Simulation summary

the surface reaction SiCl(ads) → Cl(ads) + Si(ads) on Rh(211) was studied in rev-vdW-DF2, where its length of the breaking Si-Cl bond in the transition state equals 2.81 angstrom, its magnitude of the imaginary vibrational wavenumber at the saddle point, slab kept rigid equals 124 1/cm, its net Bader charge on the adsorbate in the activated complex equals 0.37 e and its ΔZPE‡ (forward) equals -0.02 eV. Within rev-vdW-DF2, the elementary step *SiCl2 → *SiCl + *Cl on the Si/Ti-terminated (131) facet of TiSi2 (C54 structure, a < b < c) is found to have a length of the breaking Si-Cl bond in the transition state of 2.56 angstrom, a magnitude of the imaginary vibrational wavenumber at the saddle point, slab kept rigid of 41 1/cm, a net Bader charge on the adsorbate in the activated complex of -0.87 e and a ΔZPE‡ (forward) of 0.00 eV. Within rev-vdW-DF2, the reaction SiCl* → Cl* + Si* on Si/Ti-terminated Ti5Si3(0001) (remark: the program warned about an electronic state; the barrier may be too low, as DFT didn't follow the whole path) is found to have a length of the breaking Si-Cl bond in the transition state of 2.59 angstrom, a magnitude of the imaginary vibrational wavenumber at the saddle point, slab kept rigid of 56 1/cm and a ΔZPE‡ (forward) of -0.01 eV. Within rev-vdW-DF2, the reaction SiCl2F* → SiClF* + Cl* on Si-terminated Mo3Si(110) is found to have a length of the breaking Si-Cl bond in the transition state of 3.13 angstrom, a magnitude of the imaginary vibrational wavenumber at the saddle point, slab kept rigid of 62 1/cm, a net Bader charge on the adsorbate in the activated complex of -0.68 e and a ΔZPE‡ (forward) of -0.02 eV. the surface reaction SiCl(CH3)3_ads → Si(CH3)3_ads + Cl_ads on single-crystal Ru(0001) was studied in rev-vdW-DF2, where its length of the breaking Si-Cl bond in the transition state equals 2.42 angstrom, its magnitude of the imaginary vibrational wavenumber at the saddle point, slab kept rigid equals 128 1/cm, its net Bader charge on the adsorbate in the activated complex equals -0.02 e and its ΔZPE‡ (forward) equals -0.01 eV. Within rev-vdW-DF2, SiCl2F* → SiClF* + Cl* on the Si-terminated NbSi2(10-12) surface is found to have a length of the breaking Si-Cl bond in the transition state of 2.44 angstrom, a magnitude of the imaginary vibrational wavenumber at the saddle point, slab kept rigid of 59 1/cm, a net Bader charge on the adsorbate in the activated complex of -0.64 e and a ΔZPE‡ (forward) of -0.01 eV. the dissociation of adsorbed SiClF into adsorbed SiF and Cl on the Co/Si-terminated CoSi(100) surface was studied in rev-vdW-DF2 (remark: the saddle has no imaginary mode on a rigid slab), where its length of the breaking Si-Cl bond in the transition state equals 2.98 angstrom, its net Bader charge on the adsorbate in the activated complex equals -0.26 e and its ΔZPE‡ (forward) equals -0.02 eV. Within rev-vdW-DF2, the reaction SiCl2N(C(CH3)(NCH(CH3)2))(CH(CH3)2)* → SiClN(C(CH3)(NCH(CH3)2))(CH(CH3)2)* + Cl* on Si-terminated CoSi2(111) is found to have a length of the breaking Si-Cl bond in the transition state of 2.68 angstrom, a magnitude of the imaginary vibrational wavenumber at the saddle point, slab kept rigid of 109 1/cm, a net Bader charge on the adsorbate in the activated complex of -0.60 e and a ΔZPE‡ (forward) of -0.04 eV. Within rev-vdW-DF2, bond scission in SiBr2Cl2* yielding SiBr2Cl* + Cl* on hexagonal MoSi2(10-11) terminated by Si atoms is found to have a length of the breaking Si-Cl bond in the transition state of 2.22 angstrom, a magnitude of the imaginary vibrational wavenumber at the saddle point, slab kept rigid of 77 1/cm, a net Bader charge on the adsorbate in the activated complex of -0.30 e and a ΔZPE‡ (forward) of -0.03 eV. chlorine abstraction by the Si-terminated NiSi2(111) surface (SiClN(C(CH3)(NCH(CH3)2))(CH(CH3)2)* → SiN(C(CH3)(NCH(CH3)2))(CH(CH3)2)* + Cl*) was studied in rev-vdW-DF2, where its length of the breaking Si-Cl bond in the transition state equals 2.54 angstrom, its magnitude of the imaginary vibrational wavenumber at the saddle point, slab kept rigid equals 147 1/cm, its net Bader charge on the adsorbate in the activated complex equals -0.49 e and its ΔZPE‡ (forward) equals -0.03 eV. Within rev-vdW-DF2, the surface reaction SiCl3_ads → SiCl2_ads + Cl_ads on single-crystal Ni(111) is found to have a length of the breaking Si-Cl bond in the transition state of 2.41 angstrom, a magnitude of the imaginary vibrational wavenumber at the saddle point, slab kept rigid of 46 1/cm, a net Bader charge on the adsorbate in the activated complex of -0.20 e and a ΔZPE‡ (forward) of -0.01 eV. the reaction SiClOC(CH3)(CHC(CH3)(O))* → SiOC(CH3)(CHC(CH3)(O))* + Cl* on Ni/Si-terminated NiSi(010) (axes b < a < c) was studied in rev-vdW-DF2, where its length of the breaking Si-Cl bond in the transition state equals 2.53 angstrom, its magnitude of the imaginary vibrational wavenumber at the saddle point, slab kept rigid equals 30 1/cm, its net Bader charge on the adsorbate in the activated complex equals -1.57 e and its ΔZPE‡ (forward) equals -0.01 eV. Within rev-vdW-DF2, SiCl3N(CH3)2* -> SiCl2N(CH3)2* + Cl* on PtSi(011) with Si termination, in the b < a < c setting is found to have a length of the breaking Si-Cl bond in the transition state of 2.15 angstrom, a magnitude of the imaginary vibrational wavenumber at the saddle point, slab kept rigid of 116 1/cm, a net Bader charge on the adsorbate in the activated complex of -0.24 e and a ΔZPE‡ (forward) of -0.03 eV. Within rev-vdW-DF2, SiCl2CH3* → SiClCH3* + Cl* on Cu(111) is found to have a length of the breaking Si-Cl bond in the transition state of 2.84 angstrom, a magnitude of the imaginary vibrational wavenumber at the saddle point, slab kept rigid of 49 1/cm, a net Bader charge on the adsorbate in the activated complex of -0.25 e and a ΔZPE‡ (forward) of -0.03 eV. the reaction cyclo[CH(SiCl3)CHCHCHCH]* → cyclo[CH(SiCl2)CHCHCHCH]* + Cl* on Si-terminated TaSi2(10-12) was studied in rev-vdW-DF2, where its length of the breaking Si-Cl bond in the transition state equals 3.14 angstrom, its magnitude of the imaginary vibrational wavenumber at the saddle point, slab kept rigid equals 107 1/cm, its net Bader charge on the adsorbate in the activated complex equals -1.90 e and its ΔZPE‡ (forward) equals -0.05 eV. the surface reaction SiH2Cl2_ads → SiH2Cl_ads + Cl_ads on single-crystal W(110) was studied in rev-vdW-DF2 (remark: it probably has a faster way to split), where its length of the breaking Si-Cl bond in the transition state equals 2.56 angstrom, its magnitude of the imaginary vibrational wavenumber at the saddle point, slab kept rigid equals 125 1/cm, its net Bader charge on the adsorbate in the activated complex equals -0.92 e and its ΔZPE‡ (forward) equals -0.02 eV. Within rev-vdW-DF2, bond scission in SiCl4* yielding SiCl3* + Cl* on Si-terminated HfSi(210) (axes chosen so that b < c < a) (remark: the saddle is mainly another motion than the bond's breaking) is found to have a length of the breaking Si-Cl bond in the transition state of 2.08 angstrom, a magnitude of the imaginary vibrational wavenumber at the saddle point, slab kept rigid of 86 1/cm, a net Bader charge on the adsorbate in the activated complex of -0.36 e and a ΔZPE‡ (forward) of -0.02 eV. Within rev-vdW-DF2, the reaction cyclo[C(CH2CH3)(SiCl)CHCHCHCH]* → cyclo[C(CH2CH3)(Si)CHCHCHCH]* + Cl* on Ni-terminated δ-Ni2Si(100) (axes b < a < c) is found to have a length of the breaking Si-Cl bond in the transition state of 2.65 angstrom, a magnitude of the imaginary vibrational wavenumber at the saddle point, slab kept rigid of 108 1/cm, a net Bader charge on the adsorbate in the activated complex of -0.11 e and a ΔZPE‡ (forward) of -0.03 eV. SiH2Cl* -> SiH2* + Cl* on IrSi(011) with Si termination, in the b < a < c setting was studied in rev-vdW-DF2, where its length of the breaking Si-Cl bond in the transition state equals 2.42 angstrom, its magnitude of the imaginary vibrational wavenumber at the saddle point, slab kept rigid equals 56 1/cm, its net Bader charge on the adsorbate in the activated complex equals 0.19 e and its ΔZPE‡ (forward) equals -0.01 eV. the reaction SiCl3CH3* → SiCl2CH3* + Cl* on Ru/Si-terminated CsCl-type RuSi(110) was studied in rev-vdW-DF2 (remark: DFT didn't follow the whole path), where its length of the breaking Si-Cl bond in the transition state equals 2.23 angstrom, its magnitude of the imaginary vibrational wavenumber at the saddle point, slab kept rigid equals 89 1/cm, its net Bader charge on the adsorbate in the activated complex equals -0.18 e and its ΔZPE‡ (forward) equals -0.02 eV. Within rev-vdW-DF2, dissociation of adsorbed SiCl2 into adsorbed SiCl and an adsorbed Cl atom on Si-terminated MnP-type RhSi(011) (axes b < a < c) is found to have a length of the breaking Si-Cl bond in the transition state of 3.46 angstrom, a magnitude of the imaginary vibrational wavenumber at the saddle point, slab kept rigid of 105 1/cm, a net Bader charge on the adsorbate in the activated complex of -0.06 e and a ΔZPE‡ (forward) of -0.02 eV. Within rev-vdW-DF2, bond scission in Si2Cl6* yielding SiCl2SiCl3* + Cl* on Si-terminated TiSi(210) (axes chosen so that b < c < a) (remark: DFT didn't follow the whole path; the saddle is mainly another motion than the bond's breaking) is found to have a length of the breaking Si-Cl bond in the transition state of 2.29 angstrom, a magnitude of the imaginary vibrational wavenumber at the saddle point, slab kept rigid of 28 1/cm, a net Bader charge on the adsorbate in the activated complex of -0.75 e and a ΔZPE‡ (forward) of -0.03 eV.